First-principles data

[DFT-PBEsol] BeCu2PbSe4 (I-42m), fixed BeCu2GeSe4 cell: mean density of states in a window of roughly ±0.2 eV centred on EF = 0.305 states/eV per atom
[MACE-MPA-0 (machine-learned potential)] Na2TaBiO6 (R3), -0.8% biaxial strain in the (10-10) plane: E_strained − E_unstrained = 1.189 meV atom⁻¹, avg. in-plane stress (+ = tension) = -1.843 GPa
[optB88-vdW] lithium zinc bromide (Li2ZnBr4) (I-4): theoretical bandgap = 3.6 eV
[DFT-r2SCAN] Ba2ZnTe2F2 (P-4m2), [001]–[100] shear strain: +2.25%: E_strained − E_unstrained = 1.305 meV atom⁻¹, shear stress component = 0.693 GPa